gas-phase adduct of CuCl with Si2H6 preceding the silylation step that forms Cu(SiH3) and SiH3Cl, in the singlet electronic state | r2SCAN-D4//ωB97X-D3(BJ) (remark: not checked against measurements) | enthalpy at 298 K with respect to the infinitely separated reactants: -141.2 kJ/mol
the reactant complex of the gas-phase reaction HfCpCl3 + Si(OCH3)(OSiH3)3 → Hf(OSi(OSiH3)3)Cl3 + cyclo[CH(CH3)CHCHCHCH], singlet; second reactant: a molecular model of a methoxy group; surface modeled: silica | PBE0-D3(BJ)//ωB97X-D3(BJ) (remark: not checked against measurements) | enthalpy at 298 K with respect to the infinitely separated reactants: -57.9 kJ/mol
the reactant complex of the gas-phase reaction C6H5NH2 + Si(OH)3(Si(OH)3) → SiH(OH)3 + Si(OH)3(NHC6H5), singlet; second reactant: a molecular model of an oxygen vacancy, which is an Si-Si bond; surface modeled: silica | ωB97M-V//ωB97X-D3(BJ) (remark: not checked against measurements) | enthalpy at 298 K with respect to the infinitely separated reactants: -45.0 kJ/mol
the reactant complex of the gas-phase ligand exchange RhF6 + AlCl3 → RhClF5 + AlCl2F, quartet | ωB97M-V//ωB97X-D3(BJ) (remark: not checked against measurements) | enthalpy at 298 K with respect to the infinitely separated reactants: -260.0 kJ/mol
reactant complex of the gas-phase reaction HfCpCl3 + SiH3NHSiH3 → Hf(N(SiH3)2)CpCl2 + HCl, singlet; second reactant: a molecular model of an imide bridge; surface modeled: silicon nitride | ωB97M-V//ωB97X-D3(BJ) (remark: not checked against measurements) | enthalpy at 298 K with respect to the infinitely separated reactants: -36.0 kJ/mol
product complex of the gas-phase protolysis Ir(MeCp)(chd) + N2H4 → Ir(NH2NH)(chd) + MeCpH, singlet; MeCpH: 1-methylcyclopentadiene, chd: 1,3-cyclohexadiene | r2SCAN-D4//ωB97X-D3(BJ) (remark: not checked against measurements) | enthalpy at 298 K with respect to the infinitely separated reactants: 54.5 kJ/mol
reactant complex of the gas-phase reaction Al(CH3CH(CH3)O)(CH3)2 + cyclo[OSiH2OSiH2] → Al(OSiH2OSiH2OCH(CH3)2)(CH3)2, singlet; second reactant: a molecular model of a siloxane ring of two Si; surface modeled: silica | PW6B95-D3(BJ)//ωB97X-D3(BJ) (remark: not checked against measurements) | enthalpy at 298 K with respect to the infinitely separated reactants: -94.8 kJ/mol
reactant complex of the gas-phase oxidative addition Rh(acac) + CH3OH → RhH(CH3O)(acac), triplet; acac: acetylacetonate | PW6B95-D3(BJ)//ωB97X-D3(BJ) (remark: not checked against measurements; a ground state's spin is unsure) | enthalpy at 298 K with respect to the infinitely separated reactants: -66.0 kJ/mol
post-reactive complex in the gas-phase abstraction reaction of TiF4 with SiCl3 to give TiF3 and SiCl3F, calculated as a doublet | ωB97M-V//ωB97X-D3(BJ) (remark: not checked against measurements) | enthalpy at 298 K with respect to the infinitely separated reactants: -133.3 kJ/mol
Ni(CO)3···NH3 precursor complex on the gas-phase oxidative-addition pathway to NiH(NH2)(CO)3, in the singlet electronic state | r2SCAN-D4//ωB97X-D3(BJ) (remark: not checked against measurements) | enthalpy at 298 K with respect to the infinitely separated reactants: -76.2 kJ/mol
the product complex of the gas-phase ligand exchange MoOCl4 + AlI3 → MoOCl3I + AlClI2, singlet | r2SCAN-D4//ωB97X-D3(BJ) (remark: not checked against measurements) | enthalpy at 298 K with respect to the infinitely separated reactants: -88.0 kJ/mol
the reactant complex of the gas-phase oxidative addition Ir(C2H4)Cp + CH3OH → IrH(C2H4)(CH3O)Cp, singlet | ωB97M-V//ωB97X-D3(BJ) (remark: not checked against measurements) | enthalpy at 298 K with respect to the infinitely separated reactants: -76.2 kJ/mol
reactant complex of the gas-phase oxidative addition Rh(C2H4)Cp + CH3CH2I → Rh(C2H4)(C2H5)CpI, in the singlet electronic state | r2SCAN-D4//ωB97X-D3(BJ) (remark: not checked against measurements) | enthalpy at 298 K with respect to the infinitely separated reactants: -101.8 kJ/mol
product complex of the gas-phase protolysis Rh(C2H4)2Cp + CH3OH → Rh(C2H4)2(CH3O) + CpH, in the singlet electronic state | ωB97M-V//ωB97X-D3(BJ) (remark: not checked against measurements) | enthalpy at 298 K with respect to the infinitely separated reactants: 97.6 kJ/mol
intermediate complex in the ligand exchange MoBr4 + AlCl3 → MoBr3Cl + AlBrCl2 in the gas phase, spin multiplicity 3, containing both old and new bonds | PBE0-D3(BJ)//ωB97X-D3(BJ) (remark: not checked against measurements) | enthalpy at 298 K with respect to the infinitely separated reactants: -79.2 kJ/mol
the product complex of the gas-phase abstraction WCl5 + SiH3 → WCl4 + SiH3Cl, triplet | ωB97M-V//ωB97X-D3(BJ) (remark: not checked against measurements; strong spin-orbit coupling is left out) | enthalpy at 298 K with respect to the infinitely separated reactants: -243.8 kJ/mol
exit-channel complex of the gas-phase RhCl(PF3)2 + AlH3 → RhH(PF3)2 + AlH2Cl ligand exchange, in the singlet electronic state | ωB97M-V//ωB97X-D3(BJ) (remark: not checked against measurements) | enthalpy at 298 K with respect to the infinitely separated reactants: -284.4 kJ/mol
the reactant complex of the gas-phase ligand exchange MoO2F2 + AlH3 → MoH(O)2F + AlH2F, singlet | PBE0-D3(BJ)//ωB97X-D3(BJ) (remark: not checked against measurements) | enthalpy at 298 K with respect to the infinitely separated reactants: -128.3 kJ/mol
product complex of the gas-phase ligand exchange Ir(acac)(CO)2 + AlCl3 → IrCl(CO)2 + Al(acac)Cl2, singlet; acac: acetylacetonate | r2SCAN-D4//ωB97X-D3(BJ) (remark: not checked against measurements) | enthalpy at 298 K with respect to the infinitely separated reactants: -160.7 kJ/mol
exit-channel complex of the gas-phase Al(C2H5)3 + Al(CH3)3 → Al(C2H5)2(CH3) + Al(C2H5)(CH3)2 ligand exchange, in the singlet electronic state | ωB97M-V//ωB97X-D3(BJ) (remark: not checked against measurements) | enthalpy at 298 K with respect to the infinitely separated reactants: -90.7 kJ/mol
reactant adduct in the vapor-phase ligand-exchange step Si(OCH3)4 + Al(CH3)3 → Si(CH3)(OCH3)3 + Al(CH3O)(CH3)2, in the singlet electronic state | ωB97M-V//ωB97X-D3(BJ) (remark: not checked against measurements) | enthalpy at 298 K with respect to the infinitely separated reactants: -78.9 kJ/mol
the product complex of the gas-phase ligand exchange Al(C2H5)3 + AlH3 → AlH(C2H5)2 + AlH2(C2H5), singlet | ωB97M-V//ωB97X-D3(BJ) (remark: not checked against measurements) | enthalpy at 298 K with respect to the infinitely separated reactants: -138.6 kJ/mol
the reactant complex of the gas-phase oxidative addition RhCl(CO)2 + CH3CH2I → Rh(C2H5)ClI(CO)2, singlet | PW6B95-D3(BJ)//ωB97X-D3(BJ) (remark: not checked against measurements) | enthalpy at 298 K with respect to the infinitely separated reactants: -100.8 kJ/mol
reactant complex of the gas-phase reaction Si(CH3)3(NHSi(CH3)3) + Si(OH)3(Si(OH)3) → Si(CH3)3(Si(OH)3) + Si(CH3)3(NHSi(OH)3), singlet; second reactant: a molecular model of an oxygen vacancy, which is an Si-Si bond; surface modeled: silica | r2SCAN-D4//ωB97X-D3(BJ) (remark: not checked against measurements) | enthalpy at 298 K with respect to the infinitely separated reactants: -48.5 kJ/mol
CuI···SiH2Cl2 precursor complex on the gas-phase oxidative-addition pathway to Cu(SiH2Cl)ClI, in the singlet electronic state | PW6B95-D3(BJ)//ωB97X-D3(BJ) (remark: not checked against measurements) | enthalpy at 298 K with respect to the infinitely separated reactants: -73.1 kJ/mol
reactant adduct in the vapor-phase ligand-exchange step MoO2Br2 + AlCl3 → MoO2BrCl + AlBrCl2, in the singlet electronic state | r2SCAN-D4//ωB97X-D3(BJ) (remark: not checked against measurements) | enthalpy at 298 K with respect to the infinitely separated reactants: -94.4 kJ/mol
the product complex of the gas-phase abstraction MoO2Cl2 + H → MoO2Cl + HCl, doublet | r2SCAN-D4//ωB97X-D3(BJ) (remark: not checked against measurements) | enthalpy at 298 K with respect to the infinitely separated reactants: -40.1 kJ/mol
prereaction complex for Al(CH3)3(g) + Si(O)(OSiH3)3(g) → Al(CH2)(CH3)2(g) + Si(OH)(OSiH3)3(g), doublet; second reactant: a molecular model of a non-bridging oxygen, which is an Si-O radical; surface modeled: silica | ωB97M-V//ωB97X-D3(BJ) (remark: not checked against measurements) | enthalpy at 298 K with respect to the infinitely separated reactants: -276.1 kJ/mol
reactant complex of the gas-phase ligand exchange Ru(EtCp)(dmpd) + Al(CH3)3 → Ru(dmpd)(CH3) + Al(EtCp)(CH3)2, singlet; dmpd: 2,4-dimethylpentadienyl | ωB97M-V//ωB97X-D3(BJ) (remark: not checked against measurements) | enthalpy at 298 K with respect to the infinitely separated reactants: -54.2 kJ/mol
intermediate of the gas-phase ligand exchange Rh(C2H4)2Cp + AlCl3 → Rh(C2H4)2Cl + AlCpCl2, singlet spin state, old bonds retained alongside the new | ωB97M-V//ωB97X-D3(BJ) (remark: not checked against measurements) | enthalpy at 298 K with respect to the infinitely separated reactants: -22.0 kJ/mol
an intermediate of the gas-phase abstraction RhCl3 + CH3 → RhCl2 + CH3Cl, doublet, with both the old and the new bonds | PW6B95-D3(BJ)//ωB97X-D3(BJ) (remark: not checked against measurements; a ground state's spin is unsure) | enthalpy at 298 K with respect to the infinitely separated reactants: -195.1 kJ/mol
the reactant complex of the gas-phase abstraction Ru(CH2CHCHCH2)(PhEt) + H → Ru(cyclo[C(CHCH3)CHCHCHCHCH])(CH2CHCHCH2) + H2, doublet; PhEt: ethylbenzene | ωB97M-V//ωB97X-D3(BJ) (remark: not checked against measurements) | enthalpy at 298 K with respect to the infinitely separated reactants: -81.9 kJ/mol